Calculated properties

Nb6InGa [R-3]; r2SCAN; (ρλ)_max (worst transport axis): 10.9 ×10⁻¹⁶ Ω m²